DFT results

TaNbGaC in Pm, 1:1 superlattice; r2SCAN; average distance from Ta to its 3 nearest neighbors 2.171 Å; average distance from Nb to its 3 nearest neighbors 2.193 Å